DFT results

compound, space group, system, functional, result
SrMgAu2Zn2, "P-3m1, trigonal", -, PET-OMAD-S (machine-learned potential), formation energy -0.51 eV per atom
NiNbO4, C2/m, "(001) surface, 18.4 Å film", r2SCAN meta-GGA, surface energy 0.40 J/m²